Relaxed structures from a DFT study of Fe on Al's site at the Al core of the 30° Shockley partial in AlAs (F-43m)

They can include metastable forms and reference structures, such as a clean host or a free molecule. Learned potentials proposed many of the starting structures, and made any amorphous part.

The defect in the dipole's cell (Al287As288Fe, net moment 5 μB), relaxed in r2SCAN:
576
Lattice="21.4726 -19.6914 0.9582 20.3661 19.6914 -0.876 0 0 16.0645" pbc="T T T"
As 12.513 9.422 -0.377
Al 14.85 10.234 -0.254
Al 28.772 10.227 -0.308
As 17.217 6.144 -0.205
As 24.188 6.131 -0.173
Al 26.502 6.943 -0.227
Al 19.543 6.953 -0.172
As 19.514 9.41 -0.186
As 26.466 9.4 -0.232
Al 21.835 10.223 -0.181
As 14.877 12.697 -0.228
Al 17.21 13.512 -0.153
Al 24.149 13.497 -0.176
As 21.948 2.856 -0.091
Al 17.286 3.689 -0.138
Al 24.262 3.674 -0.114
As 21.835 12.682 -0.145
As 17.276 15.971 -0.064
As 24.171 15.957 -0.099
Al 15.238 0.418 0.038
Al 22.067 0.4 0.029
Al 19.608 16.806 -0.042
As 12.993 -0.461 0.126
Al 26.908 -2.859 0.224
Al 13.015 -2.925 0.281
As 29.342 -6.949 0.383
As 31.69 -3.593 0.37
Al 10.744 -6.312 0.466
Al 31.67 -6.078 0.474
As 10.778 -3.899 0.471
As 8.403 -7.02 0.596
Al 6.103 -2.901 0.712
Al 34.043 -2.812 0.826
As 6.151 -0.428 0.851
Al 3.912 0.445 0.957
As 41.28 -0.422 1.064
Al 38.98 0.412 1.128
As 34.204 -0.365 1.229
As 4.237 2.888 1.206
Al 6.597 3.689 1.272
As 6.655 6.149 1.373
Al 34.561 3.75 1.458
As 34.589 6.199 1.508
As 32.253 3.045 1.604
Al 9 6.939 1.554
Al 11.347 10.27 1.609
As 11.44 2.821 1.665
As 13.707 6.142 1.708
Al 29.968 6.985 1.675
As 29.942 9.438 1.681
As 9.598 -0.615 1.757
Al 13.764 3.683 1.784
Al 27.741 3.681 1.84
As 20.707 6.134 1.844
As 27.667 6.14 1.775
Al 23.026 6.946 1.834
Al 16.039 6.957 1.79
As 16.022 9.417 1.767
As 22.993 9.404 1.823
Al 18.351 10.23 1.82
Al 25.309 10.215 1.784
As 25.299 12.673 1.815
As 30.082 -0.419 1.929
As 18.457 2.862 1.892
As 25.43 2.859 1.898
Al 20.777 3.677 1.904
As 18.365 12.691 1.856
Al 20.688 13.51 1.873
Al 23.06 16.804 1.936
As 23.254 -0.421 2.038
Al 25.56 0.403 2.004
As 20.741 15.97 1.959
As 16.303 -0.415 2.101
Al 11.786 0.405 2.054
Al 18.607 0.409 2.054
As 18.762 -16.816 2.206
Al 21.076 -15.986 2.168
As 21.145 -13.525 2.246
As 21.079 -3.691 2.18
Al 16.437 -2.872 2.21
Al 23.397 -2.875 2.183
Al 16.528 -12.689 2.305
Al 23.467 -12.706 2.254
As 16.532 -10.234 2.331
As 23.492 -10.245 2.282
Al 18.845 -9.421 2.285
Al 25.819 -9.429 2.325
As 18.822 -6.963 2.268
As 25.813 -6.968 2.296
Al 21.139 -6.148 2.25
As 14.139 -3.708 2.308
As 28.1 -3.685 2.272
Al 30.423 -2.823 2.308
Al 32.204 0.709 2.295
Al 14.18 -6.169 2.351
Al 28.141 -6.144 2.366
Al 9.565 -3.017 2.397
As 30.496 -10.274 2.468
Al 11.894 -9.458 2.466
As 11.88 -7.008 2.497
As 32.84 -6.942 2.513
Al 7.241 -6.21 2.614
Al 35.183 -6.153 2.727
As 7.255 -3.757 2.669
Al 7.501 0.416 2.737
As 35.238 -3.691 2.814
Al 37.594 -2.883 2.909
As 2.843 -0.423 2.974
Al 0.551 0.42 3.033
As 37.818 -0.429 3.113
Al 35.518 0.379 3.211
As 7.819 2.826 3.265
As 35.664 2.86 3.438
Al 33.42 6.976 3.537
Al 10.188 3.595 3.606
As 10.182 6.078 3.591
As 12.513 9.42 3.641
Fe 31.163 3.728 3.669
As 31.111 6.174 3.665
Al 12.511 6.944 3.694
Al 28.782 10.238 3.699
As 28.895 2.849 3.843
As 14.943 2.858 3.832
As 17.211 6.135 3.813
As 24.192 6.134 3.84
Al 19.539 6.95 3.845
Al 26.504 6.954 3.784
As 19.515 9.409 3.83
As 26.472 9.412 3.781
Al 14.848 10.238 3.763
Al 21.838 10.226 3.835
As 14.868 12.704 3.79
Al 24.164 13.508 3.839
As 21.948 2.857 3.92
Al 17.276 3.677 3.882
Al 24.258 3.676 3.895
As 21.847 12.688 3.869
Al 17.202 13.513 3.866
As 24.219 15.974 3.914
As 26.674 -0.431 4.048
Al 22.092 0.403 4.035
Al 28.973 0.377 3.969
As 17.258 15.973 3.96
Al 19.589 16.805 3.978
As 19.793 -0.42 4.054
Al 15.083 0.41 4.077
As 22.224 -16.81 4.171
Al 17.601 -15.993 4.228
Al 24.553 -15.981 4.18
As 17.606 -3.698 4.214
As 24.572 -3.699 4.214
Al 19.912 -2.875 4.18
Al 26.895 -2.874 4.248
As 12.746 -0.428 4.19
As 17.669 -13.528 4.299
As 24.628 -13.521 4.266
Al 19.984 -12.706 4.261
Al 26.961 -12.706 4.33
As 20.001 -10.244 4.29
As 26.996 -10.24 4.346
Al 22.322 -9.427 4.287
As 15.352 -6.98 4.342
As 22.305 -6.968 4.267
Al 17.66 -6.155 4.278
Al 24.63 -6.155 4.291
Al 12.956 -2.884 4.301
As 13.066 -10.267 4.44
Al 15.371 -9.436 4.351
As 29.345 -6.944 4.399
As 31.705 -3.586 4.382
Al 29.331 -9.421 4.452
Al 10.689 -6.152 4.489
Al 31.675 -6.075 4.488
As 10.645 -3.66 4.501
As 8.395 -6.998 4.608
Al 6.175 -2.9 4.723
Al 34.079 -2.842 4.825
As 6.437 -0.433 4.817
Al 4.096 0.414 4.944
Al 32.262 0.705 4.898
As 41.213 -0.422 5.094
As 34.402 -0.427 5.248
Al 38.917 0.415 5.164
As 4.268 2.871 5.213
Al 6.615 3.678 5.271
As 6.664 6.143 5.377
Al 34.57 3.761 5.47
As 34.594 6.206 5.529
Al 9.005 6.939 5.563
Al 11.347 10.272 5.624
As 11.396 2.791 5.705
As 32.28 3.015 5.689
As 13.694 6.123 5.729
Al 29.958 6.992 5.671
As 29.938 9.443 5.691
Al 13.74 3.657 5.81
Al 27.709 3.682 5.822
As 27.659 6.142 5.784
Al 16.031 6.948 5.806
Al 23.027 6.945 5.848
As 16.018 9.41 5.78
As 22.992 9.402 5.839
Al 18.349 10.226 5.835
Al 25.307 10.211 5.799
As 25.294 12.667 5.836
As 18.463 2.862 5.905
As 25.406 2.856 5.911
Al 20.781 3.676 5.919
As 20.709 6.133 5.859
As 18.367 12.687 5.868
Al 20.69 13.509 5.884
Al 23.065 16.809 5.937
As 30.269 -0.357 5.959
Al 18.622 0.408 6.037
Al 25.523 0.4 6.038
As 20.746 15.97 5.964
As 16.324 -0.422 6.054
As 23.227 -0.426 6.068
As 18.746 -16.814 6.223
Al 21.064 -15.984 6.186
As 21.074 -3.693 6.203
Al 16.437 -2.878 6.209
Al 23.391 -2.878 6.203
As 21.14 -13.523 6.263
Al 16.533 -12.686 6.322
Al 23.462 -12.698 6.272
As 23.493 -10.238 6.298
Al 18.845 -9.42 6.304
Al 25.822 -9.422 6.344
As 18.82 -6.963 6.29
As 25.821 -6.959 6.313
Al 14.183 -6.175 6.35
Al 21.137 -6.15 6.27
As 14.14 -3.716 6.285
As 28.125 -3.664 6.285
Al 30.454 -2.789 6.319
Al 11.656 0.391 6.272
As 16.533 -10.231 6.354
Al 11.893 -9.464 6.445
As 11.882 -7.015 6.442
Al 28.152 -6.13 6.383
As 30.498 -10.275 6.482
As 32.837 -6.941 6.53
Al 7.236 -6.221 6.64
Al 9.536 -3.013 6.634
As 7.232 -3.774 6.723
Al 35.179 -6.15 6.752
As 35.225 -3.687 6.853
Al 37.578 -2.874 6.936
As 2.871 -0.415 6.919
Al 0.572 0.421 7
Al 7.368 0.441 6.96
As 37.76 -0.415 7.169
As 9.54 -0.606 7.256
Al 35.457 0.44 7.296
As 7.781 2.861 7.303
As 35.664 2.896 7.468
Al 10.166 3.613 7.636
As 10.174 6.091 7.609
Al 33.426 7.003 7.554
Al 31.111 3.773 7.686
As 31.109 6.22 7.672
Al 12.508 6.948 7.71
As 12.513 9.423 7.656
Al 28.771 10.226 7.714
As 14.966 2.86 7.844
As 28.849 2.886 7.837
As 17.217 6.144 7.827
Al 26.5 6.943 7.801
As 19.514 9.41 7.846
As 26.466 9.4 7.797
Al 14.85 10.235 7.778
As 14.876 12.698 7.802
Al 29.025 0.437 7.916
As 21.943 2.855 7.941
Al 17.286 3.689 7.894
Al 24.254 3.674 7.917
As 24.186 6.131 7.858
Al 19.543 6.953 7.86
Al 21.835 10.223 7.851
As 21.835 12.682 7.886
Al 17.21 13.513 7.878
Al 24.149 13.497 7.856
As 24.171 15.957 7.932
As 26.724 -0.411 8.035
As 17.275 15.972 7.967
Al 19.608 16.807 7.99
As 19.756 -0.416 8.079
Al 15.238 0.417 8.07
Al 22.065 0.399 8.062
As 22.23 -16.811 8.176
Al 24.561 -15.983 8.183
As 17.588 -3.69 8.232
As 24.583 -3.69 8.227
Al 19.899 -2.872 8.197
As 12.993 -0.461 8.158
Al 17.609 -15.985 8.252
As 17.672 -13.523 8.318
As 24.631 -13.524 8.272
Al 19.986 -12.703 8.28
Al 26.966 -12.716 8.339
As 20.005 -10.242 8.307
Al 22.325 -9.424 8.304
As 22.311 -6.965 8.283
Al 17.65 -6.149 8.296
Al 24.635 -6.149 8.306
Al 13.015 -2.925 8.312
Al 26.907 -2.861 8.256
As 26.997 -10.249 8.36
Al 15.363 -9.425 8.369
As 15.338 -6.967 8.362
As 29.342 -6.95 8.415
As 31.692 -3.594 8.403
As 13.049 -10.232 8.457
Al 29.331 -9.426 8.466
Al 10.744 -6.312 8.496
Al 31.67 -6.079 8.506
As 10.779 -3.9 8.502
As 8.402 -7.021 8.623
Al 6.103 -2.902 8.743
Al 34.047 -2.815 8.858
As 6.151 -0.428 8.883
Al 3.911 0.444 8.989
As 41.278 -0.421 9.095
Al 38.976 0.412 9.157
As 4.238 2.888 9.238
As 34.211 -0.372 9.255
Al 6.597 3.689 9.304
As 6.655 6.149 9.405
Al 34.544 3.751 9.504
As 34.586 6.2 9.543
Al 9 6.939 9.586
Al 11.347 10.27 9.641
As 11.441 2.821 9.697
As 32.238 3.02 9.672
As 13.707 6.142 9.741
Al 29.952 7.011 9.692
As 29.937 9.456 9.71
As 9.598 -0.615 9.789
Al 13.764 3.683 9.816
As 27.662 6.144 9.805
Al 16.039 6.958 9.822
As 16.022 9.418 9.798
Al 25.309 10.216 9.814
As 25.3 12.673 9.846
As 18.456 2.863 9.925
As 25.417 2.858 9.929
Al 20.775 3.677 9.937
Al 27.72 3.683 9.866
As 20.707 6.134 9.876
Al 23.026 6.947 9.866
As 22.993 9.405 9.855
Al 18.351 10.231 9.852
As 18.365 12.691 9.888
Al 20.688 13.51 9.905
As 30.077 -0.429 9.952
Al 25.56 0.402 10.038
As 20.74 15.97 9.991
Al 23.06 16.803 9.968
As 16.304 -0.414 10.134
As 23.253 -0.422 10.071
Al 11.787 0.405 10.086
Al 18.607 0.41 10.087
As 18.761 -16.816 10.237
Al 21.075 -15.986 10.2
As 21.079 -3.691 10.213
Al 16.437 -2.871 10.242
Al 23.396 -2.875 10.216
As 21.145 -13.526 10.278
Al 16.528 -12.69 10.338
Al 23.467 -12.706 10.287
As 23.492 -10.246 10.314
Al 18.845 -9.421 10.317
As 18.822 -6.963 10.3
As 25.811 -6.969 10.329
Al 21.139 -6.148 10.282
As 14.139 -3.706 10.34
As 28.097 -3.688 10.304
Al 30.42 -2.829 10.339
Al 32.211 0.667 10.334
As 16.531 -10.234 10.364
Al 25.819 -9.43 10.358
Al 14.18 -6.166 10.383
Al 28.14 -6.146 10.399
Al 9.565 -3.017 10.428
As 30.496 -10.275 10.5
Al 11.894 -9.452 10.496
As 11.88 -7.003 10.529
As 32.84 -6.943 10.545
Al 7.241 -6.21 10.643
As 7.255 -3.757 10.7
Al 35.184 -6.155 10.759
As 35.24 -3.695 10.846
Al 7.501 0.415 10.769
Al 37.594 -2.884 10.941
As 2.842 -0.423 11.006
As 37.819 -0.429 11.145
Al 0.55 0.42 11.064
Al 35.517 0.375 11.244
As 7.819 2.826 11.298
As 35.668 2.858 11.47
Al 10.188 3.594 11.638
As 10.182 6.078 11.623
Al 33.432 6.996 11.572
Al 31.142 3.827 11.707
As 31.102 6.26 11.695
Al 12.511 6.944 11.726
As 12.513 9.42 11.673
Al 28.778 10.247 11.732
As 17.212 6.136 11.845
Al 26.503 6.957 11.816
As 26.471 9.415 11.813
Al 14.848 10.238 11.796
As 14.868 12.703 11.823
As 14.943 2.859 11.864
As 28.887 2.86 11.861
Al 17.276 3.678 11.915
Al 24.256 3.678 11.93
As 24.191 6.136 11.872
Al 19.539 6.95 11.878
As 19.516 9.41 11.862
Al 21.838 10.226 11.868
As 21.847 12.688 11.902
Al 17.202 13.513 11.898
Al 24.165 13.507 11.871
As 24.219 15.973 11.946
Al 28.992 0.383 11.999
As 21.947 2.858 11.954
As 17.258 15.973 11.993
Al 19.589 16.804 12.011
As 19.794 -0.418 12.087
As 26.688 -0.421 12.08
Al 15.083 0.411 12.109
Al 22.094 0.403 12.069
As 22.225 -16.81 12.201
Al 24.554 -15.981 12.212
As 17.607 -3.695 12.246
As 24.574 -3.696 12.246
Al 19.914 -2.874 12.212
As 12.746 -0.427 12.223
Al 17.603 -15.993 12.259
As 17.67 -13.528 12.331
As 24.628 -13.522 12.298
Al 19.984 -12.705 12.294
As 20.002 -10.243 12.323
Al 22.322 -9.426 12.319
As 22.306 -6.967 12.299
Al 17.662 -6.152 12.31
Al 24.631 -6.153 12.323
Al 12.957 -2.882 12.333
Al 26.897 -2.868 12.28
Al 26.961 -12.706 12.362
As 26.996 -10.241 12.379
Al 15.375 -9.429 12.384
As 15.354 -6.974 12.374
As 29.345 -6.945 12.431
As 31.706 -3.586 12.414
As 13.07 -10.253 12.473
Al 29.332 -9.421 12.484
Al 10.689 -6.149 12.521
Al 31.675 -6.075 12.52
As 10.645 -3.658 12.534
As 8.394 -6.992 12.641
Al 6.176 -2.901 12.755
As 6.437 -0.434 12.849
Al 34.085 -2.848 12.86
Al 32.283 0.666 12.923
Al 4.096 0.413 12.975
As 41.214 -0.423 13.126
Al 38.918 0.414 13.197
As 4.268 2.871 13.245
As 34.424 -0.44 13.29
Al 6.615 3.678 13.303
As 6.664 6.142 13.409
Al 34.571 3.756 13.502
As 34.595 6.204 13.56
Al 9.005 6.939 13.595
As 11.396 2.791 13.738
As 32.284 2.998 13.678
Al 29.948 7.02 13.719
As 29.936 9.463 13.728
Al 11.346 10.272 13.656
Al 13.74 3.657 13.842
As 13.695 6.123 13.761
As 27.659 6.147 13.817
Al 16.031 6.948 13.838
As 16.019 9.41 13.812
Al 25.308 10.212 13.833
As 18.464 2.863 13.938
As 25.412 2.859 13.942
Al 27.715 3.686 13.854
As 20.71 6.134 13.891
Al 23.028 6.945 13.882
As 22.993 9.402 13.872
Al 18.349 10.226 13.867
As 18.367 12.687 13.9
As 25.294 12.667 13.869
Al 20.69 13.509 13.917
As 30.277 -0.361 13.996
Al 20.782 3.677 13.953
As 20.746 15.97 13.996
Al 23.065 16.808 13.969
As 16.325 -0.42 14.086
As 23.232 -0.424 14.1
Al 18.622 0.409 14.07
Al 25.53 0.402 14.07
Al 21.067 -15.984 14.217
As 21.076 -3.692 14.236
Al 16.438 -2.876 14.241
Al 23.392 -2.877 14.235
As 18.751 -16.816 14.252
As 21.141 -13.523 14.294
Al 23.463 -12.698 14.304
As 23.493 -10.238 14.33
Al 18.846 -9.42 14.337
As 18.821 -6.962 14.322
As 25.82 -6.959 14.345
Al 21.138 -6.149 14.302
As 14.14 -3.714 14.318
As 28.123 -3.666 14.316
Al 11.656 0.391 14.305
Al 16.534 -12.686 14.354
As 16.534 -10.231 14.385
Al 25.822 -9.422 14.376
Al 14.185 -6.171 14.382
Al 28.151 -6.13 14.414
Al 30.451 -2.792 14.351
As 30.498 -10.275 14.514
Al 11.894 -9.456 14.48
As 11.883 -7.009 14.475
As 32.837 -6.941 14.563
Al 7.236 -6.221 14.676
Al 9.537 -3.013 14.667
Al 35.179 -6.153 14.787
As 7.232 -3.774 14.756
As 35.226 -3.691 14.89
Al 37.579 -2.877 14.97
As 2.872 -0.415 14.951
Al 0.573 0.42 15.033
Al 7.368 0.44 14.992
As 37.768 -0.419 15.206
As 9.54 -0.606 15.289
Al 35.466 0.436 15.336
As 7.781 2.861 15.335
As 35.677 2.893 15.491
As 10.174 6.091 15.642
Al 33.428 7.003 15.585
Al 10.166 3.612 15.668
Al 31.123 3.77 15.681
As 31.112 6.218 15.698
Al 12.508 6.947 15.743
As 14.966 2.861 15.877
As 28.859 2.887 15.866
Al 29.032 0.439 15.951
As 19.757 -0.415 16.111
As 26.73 -0.41 16.067
As 22.23 -16.811 16.209
Al 24.561 -15.984 16.216
Al 19.9 -2.871 16.229
Al 17.617 -15.986 16.281
As 17.674 -13.523 16.349
As 24.631 -13.524 16.305
Al 19.987 -12.702 16.312
As 20.006 -10.242 16.339
Al 22.326 -9.424 16.337
As 22.312 -6.964 16.315
Al 17.651 -6.148 16.328
Al 24.636 -6.148 16.338
As 17.589 -3.689 16.264
As 24.584 -3.689 16.26
Al 26.966 -12.716 16.371
As 26.997 -10.249 16.392
Al 15.364 -9.424 16.401
As 15.338 -6.966 16.394
As 13.05 -10.232 16.489
Al 29.331 -9.426 16.499
